Simulation summary

Task: estimate the r2SCAN+D3(BJ) result for a sheet of TaSn3S4Se4 (Pm) (1 layer).
Answer: formation energy per atom -0.56 eV/atom

Task: estimate the GGA-PBEsol result for ScPtSn (P63mc).
Answer: formation energy per atom -0.99 eV/atom

Task: estimate the GGA-PBEsol result for MgNi₅P₂ (magnesium nickel phosphide) (#71).
Answer: formation energy per atom -0.55 eV/atom

Q: What does r²SCAN give for IrAl₂ intermetallic (#63)?
A: The formation energy per atom is -0.90 eV/atom.

Task: estimate the r2SCAN-L result for CGe₆SiSn₄ (#8) (remark: doubtful: it includes the strain energy of another functional's geometry).
Answer: formation energy per atom 0.24 eV/atom

Q: What does PET-OMat-S (machine-learned potential) give for Zr₂Ta₆Rh intermetallic (#71)?
A: The formation energy per atom is -0.04 eV/atom.

Task: estimate the r²SCAN result for HfTiNbMn₃ intermetallic (#139) (remark: doubtful).
Answer: formation energy per atom -0.04 eV/atom

Task: estimate the r²SCAN result for Cu₅Au₃In intermetallic (#44).
Answer: formation energy per atom -0.04 eV/atom

Task: estimate the MACE-MPA-0 (machine-learned potential) result for Bi₂PbSe₃Te (#10) (remark: doubtful: it includes the strain energy of another functional's geometry).
Answer: formation energy per atom -0.43 eV/atom

Task: estimate the r²SCAN result for VZnCd₂Ga₃ intermetallic (#12).
Answer: formation energy per atom 0.00 eV/atom

Task: estimate the OFR2 result for CrWB₈ (chromium tungsten boride) (#47).
Answer: formation energy per atom -0.20 eV/atom

Task: estimate the SG4 result for As₃Ga₄InSb₂ (#160) (remark: doubtful: it includes the strain energy of another functional's geometry).
Answer: formation energy per atom -0.14 eV/atom

Task: estimate the r2SCAN-L result for ScHfGe4 (Amm2) (remark: doubtful: it includes the strain energy of another functional's geometry).
Answer: formation energy per atom -0.48 eV/atom

Q: What does MACE-MPA-0 (machine-learned potential) give for BaAu₆Ge (barium gold germanide) (#166)?
A: The formation energy per atom is -0.29 eV/atom.

Q: What does r2SCAN+rVV10 give for Pt3TeS5 (Cm) (remark: doubtful: it includes the strain energy of another functional's geometry)?
A: The formation energy per atom is -0.47 eV/atom.

Q: What does HSE give for BaPb₃Mg₂F₁₂ (barium lead magnesium fluoride) (#38)?
A: The formation energy per atom is -3.11 eV/atom.

Task: estimate the r2SCAN+SOC result for PtPd₂Te₆ (platinum palladium telluride) (#148) (remark: doubtful: it includes the strain energy of another functional's geometry).
Answer: formation energy per atom -0.35 eV/atom

Q: What does HSE give for As₈Ge₂PbSnZn₄ (#5)?
A: The formation energy per atom is -0.22 eV/atom.

Q: What does r²SCAN give for Ir2PdSi2 (P4/mbm)?
A: The formation energy per atom is -0.57 eV/atom.

Task: estimate the r2SCAN+rVV10 result for CoVS₃ (cobalt vanadium sulfide) (#11).
Answer: formation energy per atom -0.90 eV/atom

Task: estimate the DFT-LDA result for Cd₃PbS₄ (cadmium lead sulfide) (#221).
Answer: formation energy per atom -0.62 eV/atom

Q: What does RPA@r2SCAN give for Hf2Ti4PdSb (Pm)?
A: The formation energy per atom is -0.32 eV/atom.

Q: What does GGA-PBEsol give for hexagonal perovskite Ba₅Nb₄O₁₅?
A: The formation energy per atom is -3.07 eV/atom.

Q: What does PET-OMat-S (machine-learned potential) give for MgScPd₄Sn₂ intermetallic (#166)?
A: The formation energy per atom is -0.77 eV/atom.

Q: What does PET-OMAD-S (machine-learned potential) give for TiPdSi (titanium palladium silicide) (#62)?
A: The formation energy per atom is -0.92 eV/atom.

Q: What does r²SCAN give for FeTa2O6 (C2/m)?
A: The formation energy per atom is -2.66 eV/atom.

Q: What does MS1 give for Zr₅Te₆ (zirconium telluride) (#164) (remark: doubtful: it includes the strain energy of another functional's geometry)?
A: The formation energy per atom is -0.96 eV/atom.

Task: estimate the r²SCAN result for Y6Bi3TeSe2 (C2/m).
Answer: formation energy per atom -1.49 eV/atom

Task: estimate the r²SCAN result for CaHSbZn (#166).
Answer: formation energy per atom -0.64 eV/atom

Task: estimate the r2SCAN+D4 result for Ga₂AlTe₃ (gallium aluminum telluride) (#12) (remark: doubtful: it includes the strain energy of another functional's geometry).
Answer: formation energy per atom -0.44 eV/atom

Task: estimate the SevenNet-l3i5 (machine-learned potential) result for V₂Co₅Ni intermetallic (#139).
Answer: formation energy per atom -0.20 eV/atom

Task: estimate the r²SCAN result for ordered Hf₀.₅Ti₀.₅N (#12).
Answer: formation energy per atom -1.97 eV/atom